Simulation summary

Within HISS, H_i in a-In-Zn-O (In:Zn = 2:1) (remark: a learned potential made the glass; not checked against measurements; some of its traps are shallow in r2SCAN, and may ionise in a larger cell) is found to have a standard deviation of the (+1/-1) charge transition level over sites of 0.28 eV, a standard deviation of the (+1/-1) charge transition level over sites, after any downhill hop in each charge state of 0.26 eV and a standard deviation of ε(+1/-1) across sites (hydride only for q = -1) of 0.26 eV.
substitutional N at the O site in a-InGaZnO with In:Ga:Zn = 2:1:3 was studied in hybrid DFT (HSE06) (remark: a learned potential made the glass; not checked against measurements, and a related check on crystals missed; a single hole may be bound too weakly), where its standard deviation of the (+1/0) charge transition level over sites equals 0.34 eV, its standard deviation of the (0/-1) charge transition level over sites equals 0.43 eV, its std. dev. among sites of the +1/0 transition energy level w.r.t. the VBM equals 0.31 eV and its std. dev. among sites of the 0/-1 transition energy level w.r.t. the VBM equals 0.40 eV.
Within HISS, interstitial H in amorphous In-Ga oxide (In:Ga = 1:5) (remark: a learned potential made the glass; not checked against measurements) is found to have a standard deviation of ε(+1/-1) across sites (hydride only for q = -1) of 0.21 eV.
substitutional N at the O site in a-InGaZnO with In:Ga:Zn = 4:1:1 was studied in hybrid DFT (HSE06) (remark: a learned potential made the glass; not checked against measurements, and a related check on crystals missed; a single hole may be bound too weakly), where its standard deviation of the (+1/0) charge transition level over sites equals 0.39 eV, its standard deviation of the (0/-1) charge transition level over sites equals 0.37 eV, its std. dev. among sites of the +1/0 transition energy level w.r.t. the VBM equals 0.43 eV and its std. dev. among sites of the 0/-1 transition energy level w.r.t. the VBM equals 0.34 eV.
oxygen vacancy in amorphous In–Ga–Zn–O (In:Ga:Zn = 1:1:4) was studied in HISS (remark: a learned potential made the glass; not checked against measurements; some of its traps are shallow in r2SCAN, and may ionise in a larger cell), where its standard deviation of the (+2/0) charge transition level over sites equals 0.39 eV, its standard deviation of the (+2/0) charge transition level over sites, after any downhill hop in each charge state equals 0.37 eV and its site-to-site standard deviation of the ε(+2/0) charge-transition level, both charge states at the same site equals 0.26 eV.
Within HISS, substitutional Cl at the O site in a-InGaZnO with In:Ga:Zn = 1:3:2 (remark: a learned potential made the glass; not checked against measurements; some of its traps are shallow in r2SCAN, and may ionise in a larger cell) is found to have a standard deviation of the (+1/-1) charge transition level over sites of 0.32 eV.
Within DD-PBE0, an O vacancy holding one H in amorphous In-Ga-Zn oxide (In:Ga:Zn = 1:3:6) (remark: a learned potential made the glass; not checked against measurements; some of its traps are shallow in r2SCAN, and may ionise in a larger cell) is found to have a standard deviation of the (+1/-1) charge transition level over sites of 0.20 eV and a standard deviation of the (+1/-1) charge transition level over sites, after any downhill hop in each charge state of 0.17 eV.
Within DD-PBE0, substitutional N at the O site in a-InGaZnO with In:Ga:Zn = 3:1:1 (remark: a learned potential made the glass; not checked against measurements, and a related check on crystals missed; a single hole may be bound too weakly) is found to have a standard deviation of the (+1/0) charge transition level over sites of 0.31 eV, a standard deviation of the (0/-1) charge transition level over sites of 0.40 eV, a std. dev. among sites of the +1/0 transition energy level w.r.t. the VBM of 0.28 eV and a std. dev. among sites of the 0/-1 transition energy level w.r.t. the VBM of 0.38 eV.
Within DD-PBE0, an O vacancy in amorphous In-Zn oxide (In:Zn = 1:2) (remark: a learned potential made the glass; not checked against measurements; leaves out sites that trap nothing; some of its traps are shallow in r2SCAN, and may ionise in a larger cell) is found to have a standard deviation of the (+2/0) charge transition level over sites of 0.37 eV, a standard deviation of the (+2/0) charge transition level over sites, after any downhill hop in each charge state of 0.30 eV and a site-to-site standard deviation of the ε(+2/0) charge-transition level, both charge states at the same site of 0.44 eV.
a V_O with two trapped H atoms in a-InGaZnO₄ quenched at 270 K/ps was studied in HSE06 (relaxed in HSE06) (remark: a learned potential made the glass; not checked against measurements; the RPA puts such levels lower in energy), where its standard deviation of the (+2/0) charge transition level over sites equals 0.14 eV and its standard deviation of the (+2/0) charge transition level over sites, after any downhill hop in each charge state equals 0.13 eV.
Within HISS, amorphous indium gallium zinc oxide (In:Ga:Zn = 3:2:1 in atomic ratio) with interstitial oxygen (remark: a learned potential made the glass; not checked against measurements, and a related check on crystals missed) is found to have a standard deviation of the (0/-2) charge transition level over sites of 0.16 eV and a std. dev. among sites of the 0/-2 transition energy level w.r.t. the VBM of 0.17 eV.
Within HISS, substitutional N at the O site in a-InGaZnO with In:Ga:Zn = 4:2:3 (remark: a learned potential made the glass; not checked against measurements, and a related check on crystals missed) is found to have a standard deviation of the (+1/-1) charge transition level over sites of 0.20 eV and a std. dev. among sites of the +1/-1 transition energy level w.r.t. the VBM of 0.21 eV.